First-principles data

Crystal & Symmetry & Case & Theory & Remark & Mn–neighbour distance averaged over the 6 closest atoms [Å] \\
\hline
triclinic MgMnW2O8 & #2 & (2+2) SL & DFT-HSE06 & not the ground state & 2.173 \\